Calculated properties

[DFT-PBEsol] cubic CoSi [P2_13], N atoms dispersed at random in the lattice interstices, defect-to-lattice-site ratio 3.1:100, initial spin moments aligned parallel: rough proportion of the projected density of states (PDOS) at the Fermi energy due to cobalt = 93 %, rough proportion of the projected density of states (PDOS) at the Fermi energy due to silicon = 5 %, rough proportion of the projected density of states (PDOS) at the Fermi energy due to nitrogen = 2 %
[collision-limit rate theory on ωB97M-V//ωB97X-D3(BJ)] the gas-phase protolysis RhCl3 + CH3CH(CH3)OH → Rh(CH3CH(CH3)O)Cl2 + HCl (remark: this method missed its lab check on rates; no saddle was found, and the real rate may be far lower; a ground state's spin is unsure): log₁₀ of an upper limit to the reaction efficiency per collision at 100 °C in the high-pressure limit = -3.0, log₁₀ of an upper limit to the reaction efficiency per collision at 200 °C in the high-pressure limit = -2.8, log₁₀ of an upper limit to the reaction efficiency per collision at 300 °C in the high-pressure limit = -2.6, log₁₀ of an upper limit to the reaction efficiency per collision at 400 °C in the high-pressure limit = -2.5
[r2SCAN+rVV10] amorphous SiO2 with a surface OH density of 4.1 nm⁻², band of the symmetric N-C stretch of CH3 bonded to N (one mode per cell) at the reacting site after the step O-H* + O-Hf(C5H5)(NMe2)2* → (O)2Hf(C5H5)(NMe2)* + HNMe2 (earlier: HfCp(NMe2)3 binds at O-H and loses NMe2 as HNMe2), supercell cross-section 1.5 nm² (remark: such values missed their lab check in r2SCAN+rVV10; one small patch, and a learned potential made the glass; the product may have lower forms): band position (harmonic approximation) = 926 cm-1, ω_harm (D in place of H) = 818 cm-1
[DFT-PBEsol] RuAl [Pm-3m], adsorbed atomic N on the (110) surface, unreconstructed, with the step along [1-11], on the vicinal (5 4 -1) surface with terraces 10.9 Å wide, one N per 10.3 Å of step (remark: the same calculation in r2SCAN+rVV10 missed its lab check): step binding energy (most stable step site vs. most stable terrace site, positive if the step is favored) = 0.25 eV, ΔE_step per unit step length (N, terrace → step) = -24 meV/Å, log10 of the step-to-terrace site occupancy ratio (most stable site of each, dilute Boltzmann estimate at 25 °C) = 4.3, log10 of the step-to-terrace site occupancy ratio (most stable site of each, dilute Boltzmann estimate at 200 °C) = 2.7, log10 of the step-to-terrace site occupancy ratio (most stable site of each, dilute Boltzmann estimate at 400 °C) = 1.9
[DFT-r2SCAN] amorphous In-Ga-Zn oxide (In:Ga:Zn = 10:1:1), O atom (bonded to 4 In; 3.36 Å from the defect) at an O vacancy holding two H (charge +2; as one H on metal and a hydroxyl; the missing O was bonded to 2 Ga and 1 Zn; nearest metals Ga at 1.8 Å, Zn at 1.9 Å, Ga at 2.8 Å, Ga at 3.2 Å and In at 3.5 Å) (remark: not checked against measurements; a learned potential made the glass; without the cell's charged background, about 0.2 eV higher per unit of positive charge; with the core hole its sign may differ): initial-state O 1s core-level binding energy shift relative to the O average in the defect-free film = -0.36 eV, O 1s binding energy shift without final-state effects, relative to the same atom in the absence of the defect = -0.12 eV
[DFT-r2SCAN] 4H-SiC [P6_3mc], C–Ti defect pair (C(i)–Ti(Si)), 4H polytype, charge -1, Cs symmetry, local vibrational mode: the 3rd highest of 3, mostly of atoms other than the defect's C, in a phonon gap (remark: its lab check passed, but had no case like this): harmonic wavenumber ν̃ = 672 cm-1, harmonic vibrational wavenumber after ¹²C → ¹³C isotopic substitution of the defect's C = 671 cm-1
[rev-vdW-DF2] the reaction Ru(CH2CHCHCH2)(PhEt)* → Ru(CH2CHCHCH)(PhEt)* + H* on Ru(0001) precovered with 5.0 O per nm², 1.59 nm² cell, PhEt: ethylbenzene (remark: this method missed its lab check on clean surfaces' barriers; a pose with a barely broken bond is lower; an adsorbed state may be short-lived): barrier height from the adsorbed reactant to the transition state = 0.59 eV
[DFT-HSE06] bixbyite Y2O3, substitutional Cu impurity at the Y site (Cu(Y)), charge +1, spin 1/2, on the Y site with 6 O at a mean 2.28 Å, about C1 symmetry, nucleus: Y with 6 O at 2.21 to 2.37 Å, 2.37 Å from the atom with the most spin (remark: hardly checked against measurements for such a metal; the isotropic part lacks core polarization): yttrium-89 principal hyperfine coupling closest to zero = 4.78 MHz, intermediate-magnitude principal component of A(⁸⁹Y) = 4.84 MHz, largest-magnitude principal value of the ⁸⁹Y hyperfine tensor = 5.38 MHz
[r2SCAN on HSE06 geometries] β-Ga2O3 [C2/m], substitutional Se impurity at the O site (Se(O)), q = +3, S = 1/2, 3-fold coordinated O site with a mean Ga–O distance of 1.91 Å, approximate C1 symmetry (remark: this charge is never the stable one): total gallium spin population = 0.03 electrons, total oxygen spin population = 0.43 electrons, total selenium spin population = 0.54 electrons
[ωB97M-V//ωB97X-D3(BJ)] gas-phase reaction Ru(C2H5)Cp(CO)2 + SiCl(OSiH3)3 → Ru(C2H5)Cl(CO)2 + Si(OSiH3)3(cyclo[CHCHCHCHCH]), second reactant: a molecular model of a chloride; surface modeled: silica (remark: not checked against measurements): activation enthalpy at 298 K relative to the separated reactants on the singlet surface = 191.0 kJ mol⁻¹
[PBEsol on HSE06 geometries] ferroelectric orthorhombic HfO2, Y–Sr defect pair (Y(Hf)–Sr(Hf)), charge 0, spin 1/2, about C1 symmetry, nucleus: Y with 8 O at 2.10 to 2.53 Å, part of the defect, 4.34 Å from the atom with the most spin (remark: a lower, rearranged state exists; the electron may be partly the host's own; the isotropic part lacks core polarization): isotropic HFCC of ⁸⁹Y = 0.30 MHz, Y-89 axial HFCC b (A∥ = a_iso + 2b) = -0.59 MHz
[harmonic transition-state theory on optB88-vdW//rev-vdW-DF2] dissociation of Si3H8* into SiH3SiH2* and SiH3* on the Si-terminated NbSi2(10-12) slab precovered by CH3O at 7.8 per nm², cell cross-section 1.53 nm^2 (remark: the same calculation in rev-vdW-DF2 missed its lab check on clean surfaces' barriers; the surface itself rearranges; an adsorbed state may be short-lived; the layer rearranges into a higher form than its reference, and a lower one may exist; only an estimate, as no saddle converged): log10 kb (s⁻¹ per site, unit coverages) at 300 °C = 4.8
[HSE06 on r2SCAN geometries] amorphous In-Zn-O with In:Zn = 2:1, In atom (bonded to 5 O; to 6 O without the defect; 3.00 Å from the defect) at an O vacancy with one H 2.8 Å away (charge -1; as H on metal; the missing O was bonded to 3 In; the metals nearest to the vacant site are In at 1.4 Å, Zn at 2.0 Å, Zn at 2.4 Å, In at 2.5 Å and Zn at 3.2 Å) (remark: such values missed their lab check, which had only other elements; a learned potential made the glass; the structure isn't a minimum in HSE06; it may ionize in a larger cell; metals trap two of the electrons, and in HSE06 such forms are almost never as stable as charge +1): ¹¹⁵In NMR quadrupolar coupling parameter C_Q = 225 MHz
[rev-vdW-DF2] reaction ScCp2Cl* → Sc(cyclo[CCHCHCHCH])CpCl* + H* on Al/Sc-terminated Al3Sc(111) precovered with 6.9 CH3 per nm², cell cross-section 2.03 nm^2 (remark: this method missed its lab check on clean surfaces' barriers; the barrier may be far too high, as the path may not begin at the reactant's lowest pose; the surface itself rearranges; the layer rearranges into a higher form than its reference, and a lower one may exist): barrier height from the adsorbed reactant to the transition state = 1.84 eV, transition-state energy referenced to the vapor-phase reactant = 1.06 eV
[transition-state theory with Eckart tunneling on CCSD(T)//ωB97X-D3(BJ)] homogeneous gas reaction Pt(CH3)2(CO)2 + Cl → Pt(CH2)(CH3)(CO)2 + HCl (abstraction by Cl) (remark: not checked against measurements; overstated, as the saddle lies below the reactants; its basis overbinds saddles with such heavy atoms, so the barrier is probably too low): log10 of the bimolecular rate constant in cm³/(molecule·s) at 100 °C (high-pressure limit) = -9.6, log10 of the bimolecular rate constant in cm³/(molecule·s) at 200 °C (high-pressure limit) = -9.8, log10 of the bimolecular rate constant in cm³/(molecule·s) at 300 °C (high-pressure limit) = -10.1, log10 of the bimolecular rate constant in cm³/(molecule·s) at 400 °C (high-pressure limit) = -10.3
[DFT-HSE06] 2H-WSe2, H interstitial defect (H(i)), spin magnetic moments of 0 and 1 μB in charge states +1 and 0, respectively (remark: from an extrapolated curve; such values missed their lab check): ΔE_rel at q = 0, initial geometry q = +1 = 0.20 eV, HR factor, q = 0, starting at the q = +1 geometry = 16
[ωB97M-V/SMD//B3LYP-D4] Al(OH)2(H2O)–NH2 in aqueous solution, starting structure, before any attack on the bond at the dash: Wiberg bond order (WBO) of the aluminum–nitrogen bond to the leaving group = 0.38, IAO charge on the central Al atom = 1.56 e, net atomic charge of the leaving N from IAO population analysis = -0.83 e, E_HOMO = -10.860 eV, LUMO energy (may be a diffuse state) = 0.547 eV
[DFT-r2SCAN] cubic Ni3Si [Pm-3m], P bound to the Si vacancy, P coordinated by 12 Ni, vacancy formation energy included, P referenced to P2 gas and removed Si to elemental Si (remark: not checked against measurements): solution energy E_sol excluding zero-point energy = -0.31 eV, heat of solution with zero-point correction = -0.30 eV
[PBEsol ΔSCF on r2SCAN+rVV10 geometries] bare Cu2O(111), C atom (in C2F3O2; bonded to 3 F and C) of reacted CF3COOH (split into C2F3O2 (on Cu) and H (on O)), coverage 0.81 per nm² (remark: not checked against measurements; another termination may be more stable; the surface is metastable, as it has a lower form; includes a rearrangement of the slab; other products may be lower; less sure, as electrons probably drifted into a level that the hole pulls down): C 1s binding energy shift relative to C bonded to 3 F and C in gas-phase CF3COOH = -2.07 eV
[DFT-r2SCAN] F diffusion along the Σ3 (110) twist grain boundary in bcc W (remark: this method missed its lab check): ΔE for moving the solute from its most stable bulk W site to the segregation site (negative = downhill) = -1.07 eV
[r2SCAN-D4/SMD//B3LYP-D4] aqueous-phase scission of the Si-N linkage of the cluster Si(NH2)(OH)2-NHSiH3 (model for Si3N4) by HO2⁻, keeping the anion's O-O bond unbroken, plus 3 explicit H2O, etchant conc. 1 M, proceeding associatively (remark: this method missed its lab check; the change with temperature is unreliable; a deeper minimum may come first, from which it would be higher; ωB97M-V's Si-N barriers are far below those from measured etch rates): log10 of the reaction rate per bond in 1/s from the Eyring equation at 80 °C with 1 M etchant = 7.4
[dielectric-dependent range-separated hybrid r2SCAN] Hf_Pt in free-standing monolayer 1T-PtSe2 (remark: a charge is only barely stable): favored charge state with the Fermi energy at the gap centre = 0.00 e, most positive stable charge state = 1 e, stable charge state, min. = -1 e
[r2SCAN-D4//ωB97X-D3(BJ)] WH3Br2 + BH3 → WH4Br + BH2Br (gas-phase ligand exchange) (remark: not checked against measurements; strong spin-orbit coupling is left out): reaction enthalpy ΔHr (298 K) = 68.3 kJ mol⁻¹
[RPBE//rev-vdW-DF2] CH2CH2I adsorbed on the Mo(110) surface precovered with 1.8 × 10^14 CH2CHCHCH2/cm², cell cross-section 1.12 nm^2 (remark: the same calculation in rev-vdW-DF2 missed its lab check on clean surfaces; an adsorbed state may be short-lived; the layer has a lower arrangement that the search missed): formation energy E_f with respect to gaseous CH4, HI and H2 = 1.85 eV
[DFT-HSE06] amorphous ZrO2 on amorphous SiO2, O atom (bonded to 3 Zr at 1.97 to 2.17 Å; 3.3 Å from the defect's centre; 1.5 Å into the amorphous ZrO2 from the interface) at an O vacancy (charge 0; 2.8 Å into the amorphous ZrO2 from the interface) in a stack (remark: one small model of the interface; includes a wider rearrangement of the stack; atoms move off their sites): IAO partial charge on O in the ground state = -0.79 e
[HSE06-D3(BJ) on r2SCAN+rVV10 geometries] antiparallel bilayer of GaSe-type AlS on GaS midway between AbbA BaaB and AbbA CbbC stacking, registry given bottom first, anions in caps, strained to a shared lattice constant a (remark: not checked against measurements): potential step (top vacuum minus bottom vacuum) = 16.4 mV
[RPBE//r2SCAN+rVV10] hydroxylated α-Al2O3(0001), with 15.3 bridging OH per nm², reaction O-H* + (O)2SiCl2* → (O)3SiCl* + HCl (later ligand exchange; following O-H* + SiCl4 → O-SiCl3* + HCl and then O-H* + O-SiCl3* → (O)2SiCl2* + HCl; the grafted Si is bonded to two O of the surface), slab area 1.37 nm² per cell (remark: not checked against measurements): energy of the separated products relative to the initial state = -0.01 eV, ΔEr to the adsorbed state, before desorption = -0.05 eV, desorption energy E_des of the gaseous product = 0.04 eV
[ωB97M-V//ωB97X-D3(BJ)] gas-phase reaction of dicarbonyl(cyclopentadienyl)ethylruthenium with HBr to form Ru(C2H5)Br(CO)2 and cyclopentadiene: Eckart-barrier tunneling enhancement factor at the highest saddle point at 100 °C = 1, Eckart-barrier tunneling enhancement factor at the highest saddle point at 200 °C = 1, Eckart-barrier tunneling enhancement factor at the highest saddle point at 300 °C = 1, Eckart-barrier tunneling enhancement factor at the highest saddle point at 400 °C = 1
[RPBE//r2SCAN+rVV10] clean (110) face of AlSb, reaction PH3(g) → PH2* + H* (dissociative adsorption; PH2 goes to the Al atom and H to the Sb atom) at two bonded surface atoms (bare Al and bare Sb), periodic surface cell, 1.61 nm² (remark: r2SCAN+rVV10 missed its lab check on barriers): barrier height referenced to the adsorbed state = 1.23 eV, transition state energy with respect to the isolated reactants = 0.80 eV, activation energy of the reverse reaction = 0.53 eV
[r2SCAN+rVV10//rev-vdW-DF2] dissociation of adsorbed CH3NH2 into adsorbed CH3 and NH2 on the Si-terminated Mo5Si3(110) surface (remark: not checked against measurements): reaction energy for separately adsorbed reactants and products = -1.18 eV
[r2SCAN on r2SCAN+rVV10 geometries] bare Co(0001) surface, N atom (bonded to 3 C; one of 2 alike) of intact adsorbed 1,3-dimethylimidazol-2-ylidene, 1.19 nm⁻² coverage (remark: the hole is probably overscreened in this small cell): Bader charge of N with the core hole (hole charge included) = -1.22 e, adsorbate's uptake of Bader electrons in response to core ionisation (overstates the charge transfer) = 0.70
[r2SCAN on HSE06 geometries] h-BN, Si–Al defect pair (Si(B)–Al(B)), at the measured lattice, charge 0, spin 1/2, about C1 symmetry, nucleus: N with 3 B at 1.44 to 1.45 Å, 3.76 Å from the atom with the most spin: ¹⁴N nuclear quadrupole coupling constant = -0.03 MHz, Voronoi atomic spin population ρ = 0.015 electrons